[PBEsol ΔSCF on r2SCAN+rVV10 geometries] bare Mo(110), surface Mo atom (bonded to H and 10 Mo, and to S of the adsorbate; 0.1 Å above the adsorbate-free surface's top heavy atom) beside reacted PhSH (split into C6H5S (on Mo) and H (on Mo)), coverage 0.89 per nm² (remark: its lab check passed, but had no case like this; other products may be lower): EB(Mo 3d5/2) (EF = 0, calibrated to one experimental line) = 227.81 eV, Mo 3d5/2 relative binding energy (substrate line set to zero) = -0.09 eV